Calculated properties

r²SCAN run on a-InGaZnO₄ model prepared by cooling at 3 K/ps, O atom (of a hydroxyl; neighbours In at 2.19 Å (which has 6 O), In at 2.21 Å (6 O), In at 2.26 Å (6 O); H at 1.021 Å; 1.02 Å from the defect) at interstitial H (charge +1; as a hydroxyl; nearest metals Ga at 2.5 Å, Ga at 2.6 Å, In at 2.6 Å, In at 2.7 Å and In at 2.7 Å) (remark: not checked against measurements; a learned potential made the glass; without the cell's charged background, about 0.2 eV higher per unit of positive charge; with the core hole its sign may differ) finished: initial-state oxygen 1s core-electron binding energy minus its mean value in the film without defects = 0.39 eV, initial-state chemical shift of the O 1s XPS binding energy from the same atom's defect-free value = 1.10 eV
optB88-vdW//r²SCAN+rVV10 run on methylated amorphous SiO2 (a model of SiOCH), with 2.8 Si-CH3 and 1.4 OH per nm², carrying the product of O-H* + RuCp2 → O-Ru(C5H5)* + CpH, H2 adsorbed, 1.45 nm² surface unit cell (remark: not checked against measurements; one patch of a glass that a learned potential made; the slab may have a lower form) finished: adsorption energy for molecular (undissociated) adsorption, negative if favourable = -0.35 eV